Calculated properties

Na4SrLa3Ta2V6O24 (R32), double counting: following, bands: r2scan, kelvin: 600; r²SCAN+DMFT at 600 K, paramagnetic; DMFT gap in the paramagnetic phase: 0.0 eV; largest instantaneous local magnetic moment along one axis from DMFT: 1.61 μ_B
lithium iron sulfate fluoride (P-1), element: Li; PBEsol+U+V (each end's U and V by linear response); average voltage for full Li extraction (PBEsol+U+V): 4.29 V
Cu8Si (F-43m); r2SCAN; ρ: 8.52 g/cm^3; energy relative to competing phases: 20 meV atom⁻¹; E_coh per atom: 4.00 eV atom⁻¹; DOS at EF: 0.23 per eV per atom
Fe8Ti3O18 (iron titanium oxide) (C2/m); r²SCAN+U; ρ: 4.06 g/cm^3; energy relative to competing phases: 74 meV atom⁻¹
VMoN2 (P63/mmc); r2SCAN; ρ: 7.54 g/cm^3; energy relative to competing phases: 131 meV atom⁻¹; E_coh per atom: 5.79 eV atom⁻¹; DOS at EF: 0.32 per eV per atom
Li3Mo4O5N3 (C2/m); r²SCANh; computed Eg^dir: 1.90 eV; ρ: 6.00 g/cm^3; energy relative to competing phases: -4 meV atom⁻¹
intermetallic CrRe2IrPd2 (Ima2); r2SCAN; maximum on-site magnetic moment: 3.27 μ_B; magnetic polarization J: 0.00 T; magnitude of the spin polarization at the Fermi level: 0.00 %; E(lowest non-FM order) − E(FM): -458 meV per magnetic atom
AlCr3S4 (Pm-3m); LDA, by a search for non-collinear orders; total magnetic moment allowing for noncollinear order: 0.00 μB per formula unit
Al2B3O7(OH) (Fmm2); r2SCAN; B0: 249 GPa
Ag5S3 (silver sulfide) (P-43m); r²SCAN+rVV10; net magnetization: 0.00 μB per atom
HfMo2O6 (P21/c); r2SCAN; ρ: 7.56 g/cm^3; energy relative to competing phases: 17 meV atom⁻¹; E_coh per atom: 6.51 eV atom⁻¹; DOS at EF: 0.11 per eV per atom
TaRu7 (P-6m2); r2SCAN; formation enthalpy: -0.10 eV atom⁻¹
zinc titanium nitride (P3m1); HSE06; computed Eg^dir: 2.49 eV
CoPd2ZrO6 (cobalt palladium zirconium oxide) (P2/m); r²SCAN+U; computed energy gap: 0.00 eV
GaSiAsO5 (P1); r²SCAN+rVV10; ρ: 4.04 g/cm^3; energy relative to competing phases: 38 meV atom⁻¹; E_coh per atom: 5.33 eV atom⁻¹
Mg2MoSe3 (magnesium molybdenum selenide) (P-1); r²SCAN+rVV10; net magnetization: 0.00 μB per atom
BaCu3SbO5 (C2/m); r2SCAN; cell volume per atom: 14.9 Å^3/atom
Nb2SeS2 (P1); r²SCAN+rVV10; formation enthalpy: -1.20 eV atom⁻¹
Ba3SiO (Pnma); r²SCAN+rVV10; computed Eg^dir: 0.44 eV
intermetallic Mn3FePt2 (Cmmm); r2SCAN; net magnetization: 0.00 μB per atom
Zn3MnVN4 (zinc manganese vanadium nitride) (Pmn21); r2SCAN; maximum on-site magnetic moment: 3.20 μ_B; magnetic polarization J: 0.06 T; magnitude of the spin polarization at the Fermi level: 32 %; E(lowest non-FM order) − E(FM): -141 meV per magnetic atom
Nb2V9SiB6 (P4/mcc); r2SCAN; ρ: 6.20 g/cm^3; energy relative to competing phases: 109 meV atom⁻¹; E_coh per atom: 6.04 eV atom⁻¹; DOS at EF: 0.36 per eV per atom
intermetallic MgZnBi(10-12) surface (P-3m1); r²SCAN+rVV10; work function φ: 4.51 eV
intermetallic Au2AgGa (P1); r2SCAN; cell volume per atom: 17.7 Å^3/atom
AlTiSe3 (aluminum titanium selenide) (Pnma); r²SCAN+rVV10; formation enthalpy: -1.18 eV atom⁻¹
Be2InSi2N5 (Pc); r2SCAN; net magnetization: 0.00 μB per atom
MgMo2O4 (Fd-3m); r²SCAN+U; cell volume per atom: 12.1 Å^3/atom
Cu2Hg2SnSe5 (P1); r²SCAN+rVV10; ρ: 6.71 g/cm^3; energy relative to competing phases: 130 meV atom⁻¹; E_coh per atom: 2.85 eV atom⁻¹
ThMg2CrC2N2 (P63/mmc); PBEsol; cell volume per atom: 12.2 Å^3/atom
FeGa2N3 (iron gallium nitride) (Cmc21); r2SCAN; formation enthalpy: -0.41 eV atom⁻¹
intermetallic TaMoMn4 (F-43m); r2SCAN; formation enthalpy: 0.04 eV atom⁻¹
Ni2In-type dicobalt germanide, double counting: fixed, bands: r2scan, kelvin: 600; r²SCAN+DMFT at 600 K with a fixed double counting; share of the density of states projected onto magnetic ions at the poorer gap edge in dynamical mean-field theory (0 if there is no gap or a wide band sets it): 0.00 %